DFT results

Compound	Symmetry	Case	Method	ΔE_sub [eV]
GaAlNAs	P3m1, No. 156	Si_Ga defect (4-fold site), sublattice concentration 1/8	SevenNet-0 (machine-learned potential)	-0.01